DFT results

Crystal, System, Theory, Remark, Formation energy with Fermi level at valence band top (charge +2) [eV]
rhombohedral BaTiO3, "fluorine interstitial (F_{i}), with the pure elements as reservoirs", HSE06, a lower state may be missing; the guest may have taken a host atom's site; not checked against measurements, -3.47